[HSE06] Ca6NP3 (space group R-3): calculated least direct gap = 2.25 eV, calculated band gap with spin-orbit coupling = 2.04 eV
[HSE06] Rb4NiAs2 (space group R-3m): calculated least direct gap = 1.81 eV
[HSE06] Br6Cl2In2Mn (space group C2/m): calculated least direct gap = 3.40 eV
[GW (G₀W₀@r²SCAN)] Zn2Sc2O5 (space group R3m): calculated least direct gap = 4.68 eV, quasiparticle weight at valence top = 0.77, quasiparticle weight at conduction bottom = 0.83, calculated band gap with spin-orbit coupling = 4.67 eV, calculated least direct gap with spin-orbit coupling = 4.67 eV
[HSE06] BCaKO3 (space group C2/m): calculated least direct gap = 4.76 eV, calculated band gap with spin-orbit coupling = 4.76 eV
[r²SCAN+rVV10] Be2CaRb2Se4 (space group C2/m): calculated least direct gap = 2.90 eV
[HSE06] DyYCu2O2Se2 (space group P4mm) (remark: 4f levels left out): calculated least direct gap = 2.42 eV
[HSE06] Ba3CuO9Ta2 (space group C2/m): calculated least direct gap = 3.73 eV, calculated band gap with spin-orbit coupling = 3.62 eV
[GW (G₀W₀@r²SCAN)] platinum disulfide (PtS2) (space group R-3m): calculated least direct gap = 2.27 eV, quasiparticle weight at valence top = 0.74, quasiparticle weight at conduction bottom = 0.76, calculated band gap with spin-orbit coupling = 2.14 eV, calculated least direct gap with spin-orbit coupling = 2.27 eV; vs experiment: PtS2 (P-3m1): band gap 0.95 eV (layer-type structure)
[HSE06] potassium hexafluorotechnetate(IV) (K2TcF6) (space group P-3m1): calculated least direct gap = 4.48 eV
[HSE06] C10H23NOZn (space group P-1): calculated least direct gap = 5.31 eV, calculated band gap with spin-orbit coupling = 5.31 eV
[HSE06] MgO6TeV (space group P-31c): calculated least direct gap = 2.90 eV, calculated band gap with spin-orbit coupling = 2.71 eV